DFT results

We ran r2SCAN on hexagonal LuAgPb (space group No. 186) and found that its net spin moment is 0.00 μB per atom. We ran r2SCAN on rhombohedral MgTi2O3 (space group No. 166) (temperature: 300) and found that its max. principal κL (300 K, BTE, r2SCAN) is 56.82 W/mK, its minimum principal component of κph(300 K) from the BTE at the r²SCAN level is 34.70 W/mK, its lattice thermal conductivity anisotropy ratio κ_max/κ_min at room temperature (BTE, r2SCAN) is 1.64, its average LTC at room temperature excluding isotope scattering, from r2SCAN Boltzmann transport calculations is 59.83 W/mK, its mean relative phonon linewidth at room temperature (BTE, r2SCAN) is 0.3 % and its mean free path above which phonons carry half of the heat at room temperature (Boltzmann transport, r²SCAN) is 38.9 nm. We ran HSE06 on ilmenite-type zinc metatitanate and found that its calculated band gap Eg is 4.76 eV. Measurements on ZnTiO3 (R-3) find a band gap of 3.1 eV. When orthorhombic TiNF (titanium nitride fluoride) (space group No. 57) is calculated with r2SCAN, the net spin moment is 0.00 μB per atom. When monoclinic ordered BiI2.5Cl0.5 (space group No. 8) is calculated with r²SCAN+rVV10, the mass per unit volume is 5.40 g cm⁻³, the energy relative to competing phases is 14 meV atom⁻¹ and the cohesive energy (E_coh) is 2.33 eV/atom. When trigonal LiYP2S6 (space group No. 163) is calculated with r²SCAN+D4, the mass per unit volume is 2.61 g cm⁻³ and the energy relative to competing phases is 20 meV atom⁻¹. When orthorhombic BiI3 (bismuth iodide) (space group No. 63) is calculated with r²SCAN+rVV10, the net spin moment is 0.00 μB per atom. When rhombohedral KHfSe2 (space group No. 166) (wavelength: 633, thickness: 10) is calculated with r2SCAN, the lowest of the three principal plasma energies is 1.10 eV, the spectral width of the transparent region above the lowest plasmon frequency is 0.31 eV, the reflectance R at λ = 633 nm is 12 %, the localized surface plasmon resonance quality factor −ε1/ε2 at 633 nm is 0.00, the CIELAB lightness is 48 and the colour coordinate a* is 2.